First-principles data

We ran rev-vdW-DF2 on the surface reaction AlH(CH₃)₂Cl* + CoCl* ⟶ AlH(CH₃)Cl* + Co(CH₃)Cl* on the Al/Co-terminated CoAl(110) slab (remark: this method missed its lab check; the program warned about an electronic state; a lower minimum lies just before the saddle; only an estimate, as no saddle converged; further bonds break past the saddle) and found that its barrier height from the separately adsorbed reactants is 0.67 eV.
When the reaction Ir(CH2CHCHCH2)(Cp)* + O* → Ir(CH2CHCHCH2)* + cyclo[CH(O)CHCHCHCH]* on Ir(111) is calculated with r²SCAN+rVV10//rev-vdW-DF2 (remark: the same calculation in rev-vdW-DF2 missed its lab check; the path may rise further; only an estimate, as no saddle converged), the barrier height from the separately adsorbed reactants is 0.99 eV.
We ran r²SCAN+rVV10//rev-vdW-DF2 on the surface reaction MoO(NH)(OH)(ads) + H(ads) → MoO(NH)(ads) + H₂O(ads) on Mo/N-terminated β-Mo₂N(001) (remark: the same calculation in rev-vdW-DF2 missed its lab check) and found that its barrier height from the separately adsorbed reactants is 1.35 eV.
We ran r²SCAN+rVV10//rev-vdW-DF2 on the reaction CH₂CHCCH* + O* → CHCHCCH* + OH* on the Mo(110) surface (remark: the same calculation in rev-vdW-DF2 missed its lab check) and found that its barrier height from the separately adsorbed reactants is 1.46 eV.
We ran r²SCAN+rVV10//rev-vdW-DF2 on the reaction H2* + Cl* → HCl* + H* on Si-terminated ZrSi2(021) (axes c < a < b) (remark: the same calculation in rev-vdW-DF2 missed its lab check) and found that its barrier height from the separately adsorbed reactants is 1.40 eV.
We ran RPBE//rev-vdW-DF2 on the surface reaction AlH₃Cl* + RhCl₂* ⟶ AlH₂Cl* + RhHCl₂* on the Al/Rh-terminated RhAl(110) slab (remark: only an estimate, as no saddle converged; further bonds break past the saddle) and found that its barrier height from the separately adsorbed reactants is 0.81 eV.
When the reaction TiBr4* + Si* → TiBr3* + SiBr* on Si-terminated TiSi(210) (axes b < c < a) is calculated with r²SCAN+rVV10//rev-vdW-DF2 (remark: the same calculation in rev-vdW-DF2 missed its lab check), the barrier height from the separately adsorbed reactants is 0.52 eV.
When the reaction of adsorbed H₂ with adsorbed F to give adsorbed HF and adsorbed H on Si-terminated PtSi(011) (lattice constants b < a < c) is calculated with optB88-vdW//rev-vdW-DF2 (remark: the same calculation in rev-vdW-DF2 missed its lab check), the barrier height from the separately adsorbed reactants is 1.75 eV.
We ran rev-vdW-DF2 on the reaction Ru(PhEt)(chd)* + O* → Ru(cyclo[C(CHCH3)CHCHCHCHCH])(chd)* + OH* on Ru(0001) precovered with 7.5 O per nm² (1.59 nm² cell, PhEt: ethylbenzene, chd: 1,3-cyclohexadiene) (remark: this method missed its lab check on clean surfaces' barriers) and found that its barrier height from the separately adsorbed reactants is 1.56 eV.
When the reaction CHC* + O* → C2* + OH* on the Ni(111) surface is calculated with rev-vdW-DF2 (remark: this method missed its lab check), the barrier height from the separately adsorbed reactants is 1.60 eV.
We ran rev-vdW-DF2 on the reaction NH2* + O* → NH* + OH* on Cu(111) (remark: this method missed its lab check) and found that its barrier height from the separately adsorbed reactants is 0.73 eV.
We ran rev-vdW-DF2 on the reaction HCOOH* + Cl* → HCOO* + HCl* on the Rh(111) surface (remark: this method missed its lab check) and found that its barrier height from the separately adsorbed reactants is 0.95 eV.
We ran optB88-vdW//rev-vdW-DF2 on the elementary step Si₃H₈(ads) + F(ads) → SiH₃SiH₂SiH₂(ads) + HF(ads) on the Si-terminated (101̄2) surface of NbSi₂ (remark: the same calculation in rev-vdW-DF2 missed its lab check; a lower path, on which other bonds change too, may exist; only an estimate, as no saddle converged) and found that its barrier height from the separately adsorbed reactants is 1.71 eV.
When Al(CH₃)₂* + TaI₅* -> Al(CH₃)₂I* + TaI₄* on Al-terminated Al₃Ta (110) is calculated with r²SCAN+rVV10//rev-vdW-DF2 (remark: the same calculation in rev-vdW-DF2 missed its lab check; a lower minimum lies just before the saddle; further bonds break past the saddle; the top lies below the separated reactants or products), the barrier height from the separately adsorbed reactants is -0.21 eV.
We ran r²SCAN+rVV10//rev-vdW-DF2 on the surface reaction H₂O* + Cl* → HCl* + OH* on the Al-terminated (001) surface of θ-CuAl₂ (remark: the same calculation in rev-vdW-DF2 missed its lab check; a lower minimum lies just before the saddle) and found that its barrier height from the separately adsorbed reactants is 0.45 eV.
We ran rev-vdW-DF2 on the reaction MoF* + H* → Mo* + HF* on Si-terminated hexagonal MoSi2(10-11) (remark: this method missed its lab check; the saddle is only one stage's, and another may be higher; DFT didn't follow the whole path) and found that its barrier height from the separately adsorbed reactants is 2.11 eV.
When the elementary step Ta(CH₃O)₂(ads) + H(ads) → Ta(CH₃O)(ads) + CH₃OH(ads) on the Si-terminated (101̄2) surface of TaSi₂ is calculated with optB88-vdW//rev-vdW-DF2 (remark: the same calculation in rev-vdW-DF2 missed its lab check; a lower path, on which other bonds change too, may exist), the barrier height from the separately adsorbed reactants is 1.73 eV.
We ran r²SCAN+rVV10//rev-vdW-DF2 on the reaction TiCp(NH)* + H* → Ti(NH)* + CpH* on N/Ti-terminated TiN(100) (remark: the same calculation in rev-vdW-DF2 missed its lab check; only an estimate, as no saddle converged) and found that its barrier height from the separately adsorbed reactants is 2.78 eV.
When the surface reaction AlH₃Cl* + TiCl₃* → TiHCl₃* + AlH₂Cl* on the Al-terminated γ-TiAl(110) surface is calculated with RPBE//rev-vdW-DF2 (remark: a bond is so stretched that an adsorbate may be little more than its pieces; may include the slab's own magnetism), the barrier height from the separately adsorbed reactants is 0.23 eV.
When the reaction Ti(N(CH3)2)2Cl2* + SiH3* → Ti(N(CH3)2)2Cl* + SiH3Cl* on Si-terminated C54-TiSi2(111) is calculated with rev-vdW-DF2 (remark: this method missed its lab check), the barrier height from the separately adsorbed reactants is 1.15 eV.
When MoCl₄* + SiI₃* -> MoCl₃* + SiClI₃* on Si-terminated Mo₃Si (110) is calculated with RPBE//rev-vdW-DF2, the barrier height from the separately adsorbed reactants is 1.17 eV.
We ran rev-vdW-DF2 on the reaction Pt(CH3)2* + O* → Pt(CH2)(CH3)* + OH* on Pt(111) (remark: this method missed its lab check) and found that its barrier height from the separately adsorbed reactants is 1.11 eV.
When the reaction CoCl2* + H* → CoCl* + HCl* on Co/Si-terminated CoSi(100) is calculated with rev-vdW-DF2 (remark: this method missed its lab check), the barrier height from the separately adsorbed reactants is 1.62 eV.
When the reaction CH₃CH₂CO* + O* → CH₃CHCO* + OH* on the Co(0001) surface is calculated with rev-vdW-DF2 (remark: this method missed its lab check), the barrier height from the separately adsorbed reactants is 1.17 eV.
When SiN(CH₃)₂ + H → HN(CH₃)₂ + Si (all species adsorbed on Si-terminated IrSi(011), cell axes b < a < c) is calculated with rev-vdW-DF2 (remark: this method missed its lab check), the barrier height from the separately adsorbed reactants is 1.00 eV.
We ran rev-vdW-DF2 on WOF₄(a) + H(a) → WOF₃(a) + HF(a) on tetragonal WSi₂(112) (Si-terminated) (remark: this method missed its lab check) and found that its barrier height from the separately adsorbed reactants is 1.55 eV.
When the reaction Al(CH3CH(CH2)CH3)3* + ScCp2Cl* → Al(CH3CH(CH2)CH3)3Cl* + ScCp2* on Al/Sc-terminated Al3Sc(111) is calculated with RPBE//rev-vdW-DF2 (remark: the path may rise further; only an estimate, as no saddle converged), the barrier height from the separately adsorbed reactants is 0.80 eV.